Formula & Symmetry & System & Theory & Result \\
\hline
Pd$_{2}$Ag & I4/mmm, No. 139 & - & DFT-r2SCAN & C$_{13}$ 133.7 GPa; C$_{33}$ 195.2 GPa; C$_{44}$ 70.84 GPa; Poisson's ratio ν$_{H}$ in the Hill approximation 0.352; speed of sound (longitudinal, polycrystalline) 4.438 km/s; transverse elastic wave velocity in the polycrystal 2.122 km/s \\
Ba$_{2}$PtCoSb$_{2}$ & P-6m2, No. 187 & - & DFT-PBEsol & C$_{13}$ 31.18 GPa; C$_{33}$ 72.72 GPa; C$_{44}$ 25.44 GPa; largest single-site spin moment (m$_{max}$) 1.359 μB; Poisson's ratio ν$_{H}$ in the Hill approximation 0.317; speed of sound (longitudinal, polycrystalline) 3.468 km/s \\
Na3ClBr2 & P-3m1 & - & DFT-r2SCAN & C$_{13}$ 16.05 GPa; C$_{33}$ 39.25 GPa; C$_{44}$ 17.32 GPa; Poisson's ratio ν$_{H}$ in the Hill approximation 0.247; speed of sound (longitudinal, polycrystalline) 3.835 km/s; transverse elastic wave velocity in the polycrystal 2.223 km/s \\
MgAlAsSe & R3m & - & DFT-r2SCAN & C$_{13}$ 34.01 GPa; C$_{33}$ 116.8 GPa; C$_{44}$ 21.40 GPa; Poisson's ratio ν$_{H}$ in the Hill approximation 0.301; speed of sound (longitudinal, polycrystalline) 5.330 km/s; transverse elastic wave velocity in the polycrystal 2.846 km/s \\
ScMn2Al4 & I4/mmm & on the lattice of ScMn2Ga4 & DFT-r2SCAN & C$_{13}$ 13.50 GPa; C$_{33}$ 221.2 GPa; C$_{44}$ 61.66 GPa; largest single-site spin moment (m$_{max}$) 3.013 μB; Poisson's ratio ν$_{H}$ in the Hill approximation 0.176; speed of sound (longitudinal, polycrystalline) 6.790 km/s \\
Sr$_{2}$MgSe$_{3}$ & P-3m1, No. 164 & in the Sr$_{2}$MgS$_{3}$ lattice & DFT-r2SCAN & C$_{13}$ 64.99 GPa; C$_{33}$ 124.2 GPa; C$_{44}$ 57.68 GPa; Poisson's ratio ν$_{H}$ in the Hill approximation 0.295; speed of sound (longitudinal, polycrystalline) 5.183 km/s; transverse elastic wave velocity in the polycrystal 2.795 km/s \\
Mg$_{2}$Zn$_{5}$S$_{7}$ & R3m, No. 160 & - & DFT-r2SCAN & C$_{13}$ 43.19 GPa; C$_{33}$ 136.2 GPa; C$_{44}$ 23.62 GPa; Poisson's ratio ν$_{H}$ in the Hill approximation 0.320; speed of sound (longitudinal, polycrystalline) 5.657 km/s; transverse elastic wave velocity in the polycrystal 2.912 km/s \\
Hf2TaMn3 & R-3m & - & DFT-r2SCAN & C$_{13}$ 67.10 GPa; C$_{33}$ 255.6 GPa; C$_{44}$ 51.12 GPa; largest single-site spin moment (m$_{max}$) 2.339 μB; Poisson's ratio ν$_{H}$ in the Hill approximation 0.259; speed of sound (longitudinal, polycrystalline) 4.324 km/s \\
Cs$_{2}$CuAuCl$_{6}$ & I4/mmm, No. 139 & - & DFT-r2SCAN & C$_{13}$ 8.03 GPa; C$_{33}$ 34.69 GPa; C$_{44}$ 8.81 GPa; Poisson's ratio ν$_{H}$ in the Hill approximation 0.271; speed of sound (longitudinal, polycrystalline) 2.623 km/s; transverse elastic wave velocity in the polycrystal 1.471 km/s \\
MgZn$_{2}$Se$_{3}$ & I-4m2, No. 119 & - & DFT-PBEsol & C$_{13}$ 49.06 GPa; C$_{33}$ 79.04 GPa; C$_{44}$ 30.33 GPa; Poisson's ratio ν$_{H}$ in the Hill approximation 0.329; speed of sound (longitudinal, polycrystalline) 4.398 km/s; transverse elastic wave velocity in the polycrystal 2.222 km/s \\
ordered AlSe$_{0.5}$S$_{0.5}$ & P-6m2, No. 187 & - & DFT (LDA) & C$_{13}$ 10.38 GPa; C$_{33}$ 36.81 GPa; C$_{44}$ 8.06 GPa; Poisson's ratio ν$_{H}$ in the Hill approximation 0.256 \\
Mg$_{5}$ZnS$_{2}$Te$_{4}$ & P3m1, No. 156 & - & SOGGA & C$_{13}$ 29.47 GPa; C$_{33}$ 74.96 GPa; C$_{44}$ 9.88 GPa; Poisson's ratio ν$_{H}$ in the Hill approximation 0.359; speed of sound (longitudinal, polycrystalline) 4.082 km/s; transverse elastic wave velocity in the polycrystal 1.915 km/s \\